CoAl2 (P-3m1), (11-20) surface, 4.1 Å film by BLYP => total magnetic moment per atom 0.30 μB/atom
In4S3Te3 (Cm, #8) by PET-OMat-S+D3(BJ) (machine-learned potential) => lowest zone-center optical phonon frequency (negative if imaginary) 22.00 cm^-1
Si2CGe (P-4m2, #115), Bi_Ge, with 12.5% bismuth by PBEsol => unit-cell edge length a 3.455 angstrom, lattice constant c 5.117 angstrom, mean dopant–neighbour distance over the 4 closest atoms 2.554 angstrom, per-atom volume change ΔV/V0 2.459 %
α-Sc, (0001) slab, 10.3 Å thick film by LDA (remark: doubtful: it includes the strain energy of another functional's geometry) => specific surface energy 1.41 J/m2